| compound | space group | system | functional | remark | result |
|---|---|---|---|---|---|
| In2AlAs3 | Cc, No. 9 | - | r2SCAN+rVV10 | - | mean atomic volume 26.1 Å³ per atom |
| ringwoodite (dimagnesium silicate) | - | H interstitial | r²SCAN | - | binding energy of an extra hydrogen atom to the host lattice -3.56 eV; ΔV on adding one H atom 3.1 Å³; H-induced change in net cell magnetic moment (one atom added) 1 μ_B |
| Li4Mg4Ge3Se12 | Pc, No. 7 | - | derived from HSE06, and from the study of doping limits (r2SCAN, against HSE06's band edges) | - | width of the Fermi-level window between the doping limits 0.49 eV |
| Zn2SiS4 | I-4, No. 82 | - | r²SCAN | - | mass density 3.40 g/cc; decomposition energy (negative if stable) 25 meV per atom; cohesive energy 3.64 eV/atom |
| WReCo2P2 | Pmn2_1, No. 31 | - | r²SCAN | with spin-orbit coupling | decomposition energy (negative if stable) 51 meV per atom |
| K13Sc24S40 | Cm, No. 8 | - | r2SCAN+rVV10 | - | degree of elongation of the equilibrium particle shape 1.04; flatness of the Wulff construction 1; area fraction of the dominant facet family in the Wulff shape 42 %; weighted surface energy of the Wulff shape 0.60 J/m^2; energy of formation for a particle 5 nanometres in size -1.976 eV/atom; Wulff shape sphericity Ψ 0.85 |
| CaAlSbTe(20-21) surface | P6_3mc, No. 186 | - | r2SCAN+rVV10 | may be polar | surface energy γ 0.63 J/m^2 |
| Dy8Si8O27 | P2/m, No. 10 | - | HSE | 4f levels left out | calculated band-gap energy 5.34 eV |
| Zr2TiN4 | Pnma, No. 62 | - | r²SCAN | - | net magnetic moment μ 0.00 Bohr magnetons per atom |
| Ba8Bi2O11 | Cm, No. 8 | - | r²SCAN | - | shear elastic modulus 28 GPa; modulus of elasticity in tension 73 GPa |
| BeSi2CN2 | Cm, No. 8 | - | HSE | - | mean atomic volume 8.9 Å³ per atom |
| laitakarite (Bi4Se3) | - | - | r2SCAN+rVV10 | - | mass density 8.30 g/cc; cohesive energy 2.92 eV/atom; density of states at the Fermi energy 0.045 per eV per atom |